{"compound": "the aqueous cleavage of the Si-O bond of SiF3-OB(OH)2 (a cluster model of borosilicate glass) by F⁻", "system": "3 further explicit waters, etchant at 1 mol/L, associative path", "method": "PBE0-D3(BJ)/SMD//B3LYP-D4", "remark": "this method missed its lab check", "Gibbs energy of the fourth transition state relative to the separated reactants (Si-O breaks, 25 °C) [kJ/mol]": -13.0, "Gibbs energy of the product complex relative to the separated reactants (25 °C) [kJ/mol]": -39.1}
{"compound": "reaction cyclo[C(CH2CH3)(Si)CHCHCHCH]* → (EtCp)* + Si* on Ru/Si-terminated CsCl-type RuSi(110)", "method": "r2SCAN+rVV10//rev-vdW-DF2", "remark": "the same calculation in rev-vdW-DF2 missed its lab check", "activation barrier from the adsorbed reactant [eV]": 0.69}
{"compound": "amorphous oxide with a metal composition of In:Ga:Zn = 5:1:3", "system": "O atom (of a hydroxyl; neighbours In at 2.14 Å (which has 5 O), In at 2.20 Å (6 O), In at 2.60 Å (5 O); H at 1.000 Å; 1.0 Å from the defect) at an O vacancy holding two H (charge +2; as one H on metal and a hydroxyl; the missing O was bonded to 3 In and 1 Zn; nearest metals In at 2.1 Å, In at 2.1 Å, In at 2.6 Å, Zn at 2.7 Å and In at 3.6 Å)", "method": "HSE06 on r2SCAN geometries", "remark": "such values missed their lab check; a learned potential made the glass; includes a lasting rearrangement of the glass", "quadrupole coupling C_Q of ¹⁷O [MHz]": -4.67, "field-gradient asymmetry η": 0.54}
{"compound": "free-standing (100) slab of monoclinic (P21/c) Hf0.5Zr0.5O2 with 6 cation layers", "system": "layered Hf/Zr ordering, 1 adsorbed H2O per face, 27 Å² surface cell", "method": "r2SCAN on r2SCAN+rVV10 geometries", "remark": "not checked against measurements; sensitive to the arrangement of H", "magnitude of the difference between its faces' vacuum levels [eV]": 0.01}
{"compound": "amorphous WO3 with 4.1 × 10¹⁴ OH/cm² (model of W native oxide)", "system": "reaction O-H* + Ru(EtCp)(NC4H4) → O-Ru(EtCp)* + pyrrole (Ru(EtCp)(NC4H4) = (ethylcyclopentadienyl)(pyrrolyl)ruthenium), 10 Pa gas pressure, 1.46 nm² cell", "method": "transition-state theory on rev-vdW-DF2//r2SCAN+rVV10", "remark": "this method missed its lab check on sticking probabilities; one patch of a glass that a learned potential made", "Arrhenius activation energy of the reaction from the adsorbed state (250 °C) [eV]": 0.48, "log10 of the rate constant of the reaction from the adsorbed state in s⁻¹ (250 °C)": 8.5, "log10 of the reverse rate constant in s⁻¹ (250 °C)": 11.2, "log10 of the reaction probability per collision (250 °C)": -0.1}
{"compound": "the reaction cyclo[C(CH2CH3)(SiH3)CHCHCHCH]* → (EtCp)* + SiH3* on Ni-terminated δ-Ni2Si(100) (axes b < a < c)", "method": "rev-vdW-DF2", "remark": "this method missed its lab check; it probably has a faster way to split", "activation barrier from the adsorbed reactant [eV]": 1.23, "energy of the transition state relative to the gas-phase reactant [eV]": -1.85}
{"compound": "Al(CH3)3* + WCl5* → Al(CH3)3Cl* + WCl4* on W(110)", "method": "harmonic transition-state theory on rev-vdW-DF2", "remark": "this method missed its lab check on barriers; only an estimate, as no saddle converged", "log10 of the forward rate constant in s⁻¹ (200 °C, per site at unit coverages)": 11.2, "log10 of the forward rate constant in s⁻¹ (300 °C, per site at unit coverages)": 11.6, "log10 of the forward rate constant in s⁻¹ (400 °C, per site at unit coverages)": 11.9}
{"compound": "C_W defect 1.2 Å beneath the Si-terminated surface of tetragonal WSi2(112)", "system": "optimized geometry has C off its nominal site", "method": "RPBE on rescaled rev-vdW-DF2 geometries", "remark": "the same calculation in rev-vdW-DF2 missed its lab check on pure metals; a host atom moved far off its site; metastable, as a structure with a displaced host atom lies lower; reference state: metastable, as a structure with a displaced host atom lies lower", "segregation energy (from the like site 5.1 Å deep, negative if this site is favored) [eV]": -1.63}
{"compound": "Cl-saturated Si(100)-2×1 (two Cl per dimer, one on each Si)", "system": "band of the Si-Cl stretch of Cl bonded to Si (mixed with the motion of the slab's own bonds; the lower in wavenumber of 2 such; 7 modes per cell), A_cell = 1.2 nm²", "method": "rev-vdW-DF2", "mean length of the stretching bonds [Å]": 2.074}
{"compound": "one Al atom on free-standing pristine monolayer 1H-NbS2", "method": "r2SCAN+rVV10 on rev-vdW-DF2 geometries", "remark": "not checked against measurements; noisy, as this method makes the sheet falsely magnetic", "barrier to pass through the sheet from where it lands [eV]": 3.16}
{"compound": "•Si≡N3 defect near the interface of Si3N4 on polar-face Al0.25Ga0.75N", "system": "1.0 Å into the amorphous Si3N4 from interface 2, the N face, (000-1), of Al0.25Ga0.75N against Si3N4, total charge +1, reaction: Si-H + H on an anion → bare Si + H2", "method": "r2SCAN", "remark": "one path at one site in one model; the end is hardly a minimum; not checked against measurements", "reverse barrier [eV]": 0.02, "reaction energy (final less initial state) [eV]": 1.82}
{"compound": "gaseous BaO⁺", "system": "doublet, cation of: barium monoxide", "method": "ωB97X-D3(BJ)", "zero-point energy [eV]": 0.034, "harmonic wavenumber [cm-1]": 552}